Formula & System & Functional & Remark & Result \\
\hline
isolated slab with 4 metal-atom layers built from bulk ferroelectric Pca21 HfO2 in the (111) orientation & polarized along c, with OH⁻ and H⁺ bound to the positive and negative surfaces respectively, each at a coverage of 1 per 45 Å² & r2SCAN+rVV10 & not checked against measurements & effective coordination number CN_eff for cation plane 1, starting from the surface with positive polarization charge 6.1; effective coordination number CN_eff for cation plane 2, starting from the surface with positive polarization charge 6.8; effective coordination number CN_eff for cation plane 3, starting from the surface with positive polarization charge 6.8; effective coordination number CN_eff for cation plane 4, starting from the surface with positive polarization charge 5.9 \\
isolated slab with 8 metal-atom layers built from bulk ferroelectric Pca21 ZrO2 in the (011) orientation & P along c, 1 F⁻ adsorbed on the P+ surface and 1 F substituting for O on the P− surface per 38 Å² & r2SCAN+rVV10 & not checked against measurements & effective coordination number CN_eff for cation plane 1, starting from the surface with positive polarization charge 5.5; effective coordination number CN_eff for cation plane 2, starting from the surface with positive polarization charge 6.5; effective coordination number CN_eff for cation plane 3, starting from the surface with positive polarization charge 6.8; effective coordination number CN_eff for cation plane 4, starting from the surface with positive polarization charge 6.7; effective coordination number CN_eff for cation plane 5, starting from the surface with positive polarization charge 6.7; effective coordination number CN_eff for cation plane 6, starting from the surface with positive polarization charge 6.6 \\
T-phase (P42/nmc) Hf0.5Zr0.5O2 (112) film with 6 layers of metal ions and vacuum on both sides & indices based on a 3.6 × 3.6 × 5.2 Å unit cell, layered Hf/Zr ordering, bare surfaces & r2SCAN+rVV10 & not checked against measurements; the film left that phase as it relaxed, and what it became depends on the search & mean effective coordination number CN_eff for cation plane 1 from the top surface and its counterpart from the bottom surface 5.3; mean effective coordination number CN_eff for cation plane 2 from the top surface and its counterpart from the bottom surface 6.6; mean effective coordination number CN_eff for cation plane 3 from the top surface and its counterpart from the bottom surface 6.9 \\